Calculated properties

## zinc-blende GaP [F-43m], Cr on Ga's site, charge -2, spin 5/2, about Td symmetry, nucleus: Cr with 4 P at 2.40 Å, part of the defect and with the most spin
HSE06 results
remark: not checked against measurements
⁵³Cr quadrupole coupling constant: 0.00 MHz

## zinc-blende BN, Cr incorporated on the B sublattice (CrB), charge +1, spin 1, about Td symmetry, nucleus: Cr with 4 N at 1.77 Å, part of the defect and with the most spin
DD-PBE0 on HSE06 geometries results
remark: not checked against measurements
⁵³Cr quadrupole coupling constant: 0.00 MHz

## c-Si, Au–Cr defect pair (Au_Si–Cr_i), charge +1, spin 1, about C3v symmetry, nucleus: Cr with 9 Si at 2.49 to 2.77 Å and 1 Au at 2.59 Å, part of the defect and with the most spin
r²SCAN on HSE06 geometries results
remark: not checked against measurements; may be spin-contaminated
⁵³Cr quadrupole coupling constant: 2.10 MHz